First-principles data

At the PBEsol ΔSCF on r2SCAN+rVV10 geometries level, a C atom (bonded to 2 Ni and 3 Al of the surface) of reacted CF (split into C (on Al and Ni) and F (on Al)) on clean NiAl(110) (coverage 1.08 × 10¹⁴ cm⁻²) (remark: its lab check passed, but had no case like this; other products may be lower) shows a C 1s core-level binding energy relative to EF (calibrated against one experimental peak) of 282.82 eV.
According to r2SCAN meta-GGA, N at the coincidence interface of Ru(0001) with N-terminated wurtzite AlN(000-1) (one solute per 0.76 nm² of interface, lattice-matched at 4:3 surface cells with a 30° twist, mismatch strain of 0.5% and 0.5% taken up by AlN) (remark: not checked against measurements; an idealized interface, with no sites tried inside the AlN; includes a transfer of charge that parted faces wouldn't have) has a free-surface segregation energy (interstitial, bulk Ru reference, solute on the AlN fracture face, negative = binding) of -1.84 eV.
According to detailed balance with unit sticking on r2SCAN+rVV10//rev-vdW-DF2, Ni(EtCp)2 adsorbed on Ni/Si-terminated NiSi(111) (remark: the same calculation in rev-vdW-DF2 missed its lab check on binding energies) has a log₁₀ of the desorption rate coefficient in s⁻¹ at 200 °C of -0.4, a log₁₀ of the desorption rate coefficient in s⁻¹ at 300 °C of 3.2 and a log₁₀ of the desorption rate coefficient in s⁻¹ at 400 °C of 5.8.
At the r2SCAN+rVV10 level, one Ga atom on free-standing pristine monolayer 1H-WS2 (at the transition state for passing through) shows a magnitude of z relative to the sheet midplane of 0.90 Å, a QTAIM charge of Ga of 0.74 e, a Hirshfeld moment on Ga of 0.04 μ_B, a M_tot of 1 μ_B, a nearest-neighbor Ga–S distance of 2.12 Å and a nearest-neighbor Ga–W distance of 2.36 Å.